{"formula": "surface-fluorinated (-111)-oriented monoclinic HfO2 (fluorine areal density 18.3 nm⁻²)", "case": "F atom (bonded to Xe, and to Hf of the surface) of intact adsorbed XeF2, surface coverage 0.76 nm⁻²", "xc": "PBEsol ΔSCF on r2SCAN+rVV10 geometries", "remark": "not checked against measurements; the surface is metastable, as it has a lower form; a bond of the surface opens", "ΔBE(F 1s) vs. F bonded to Xe in XeF2(g) [eV]": 0.77}
{"formula": "regular-density glassy SiO2 (structure created by bond switching)", "case": "one HCl molecule, most favorable site in one cell, center to nearest glass atom 3.18 Å before insertion, shortest contact after insertion 1.93 Å for H–O", "xc": "r2SCAN on r2SCAN+rVV10 geometries", "remark": "not checked against measurements; the glass is a bond-switching model", "insertion energy (from the gas phase, negative when bound) [eV]": -0.20}